Simulation summary

formula	space group	theory	result
AuAsP2O8	C2/m, monoclinic	r2SCAN	minimum phosphorus–oxygen bond distance d_min 1.48 Å; minimum arsenic–oxygen bond distance d_min 1.80 Å; minimum gold–oxygen bond distance d_min 2.01 Å
SrRh6Si4	P-6m2, hexagonal	r2SCAN	per-atom electron population of the occupied Rh(4d) states 8.4; Rh 4d-band center vs. EF (occupied states) -2.85 eV; per-atom electron population of the occupied Si(3p) states 2.7; Si 3p-band center vs. EF (occupied states) -4.18 eV
CaAu7In2Si2	C2/m, monoclinic	r2SCAN	In quadrupolar coupling constant CQ (absolute value) 329 MHz; highest pure quadrupole resonance frequency of indium 54.7 MHz; Si-site Vzz 2.21 ×10²¹ V/m²; Si quadrupolar asymmetry parameter ηQ 0.56
YSc3	Pmm2	r2SCAN	formation energy per atom 0.0 eV per atom
C16H11F3N2O3	P-1, triclinic	r2SCAN+rVV10	electron mass 5° off the a-axis 11 m_e
Ca2Ir3Sn	R-3m	r2SCAN	width of the photon-energy range with hyperbolic dispersion 0.00 eV; average interband ε₂ between 800 and 2500 nm 57
Sc3Ag3Au2	P-62m, hexagonal	r2SCAN	average QTAIM charge of Sc 1.64 e; average QTAIM charge of Ag -0.58 e; average QTAIM charge of Au -1.60 e
SrNiSb	P63/mmc, hexagonal	r2SCAN+rVV10	free-carrier plasma frequency 4.02 eV; vF,rms 4.70 ×10⁵ m/s; ρλ 16.7 ×10⁻¹⁶ Ω m²; ωp,min 1.31 eV; largest principal value of ωp 4.83 eV; resistivity–mean free path product along the best axis 12.0 ×10⁻¹⁶ Ω m²
Mg5Ag5Ga2	C2/m, monoclinic	r2SCAN	average QTAIM charge of Mg 1.54 e; average QTAIM charge of Ag -1.26 e; average QTAIM charge of Ga -0.71 e
BaAuGe2	Cmcm	r2SCAN	free-carrier plasma frequency 3.95 eV; vF,rms 6.33 ×10⁵ m/s; ρλ 20.9 ×10⁻¹⁶ Ω m²; ωp,min 2.13 eV; largest principal value of ωp 4.93 eV; resistivity–mean free path product along the best axis 13.5 ×10⁻¹⁶ Ω m²
Sb2TeS2	R-3m, rhombohedral	r2SCAN+rVV10	E above hull 109 meV per atom; energy of cohesion 3.00 eV per atom; ρ 5.36 g/cm³; ΔEf with SOC -0.134 eV per atom
Lu5Si3	P63/mcm	r2SCAN	⟨V_Bader⟩(Lu) 17.6 Å^3; ⟨V_Bader⟩(Si) 30.0 Å^3